Computed values

Formula & Symmetry & Case & Theory & Remark & Result \\
\hline
VMnRuCo & #216 & W replacing Mn (W$_{Mn}$), sublattice concentration 1/8 & r2SCAN meta-GGA & doubtful: the cells may be in different spin or electronic states, so their differences needn't come from the stated change & net spin magnetic moment per cell 37.35 Bohr magnetons \\
Zr6SeS3 & Amm2 & - & r2SCAN meta-GGA & - & avg. distance from S to its 5 NNs 2.649 Å \\
AgNiO$_{2}$(001) surface & #15 & d$_{slab}$ = 5.0 Å & DFT-LDA & - & ionization potential 5.35 eV \\
Mg$_{3}$NiPd$_{2}$Ga$_{3}$ & #189 & - & WC & doubtful: it includes the strain energy of another functional's geometry & mixing enthalpy with respect to P$\bar{6}$2m MgPdGa and P$\bar{6}$2m MgNiGa -23.40 meV/atom \\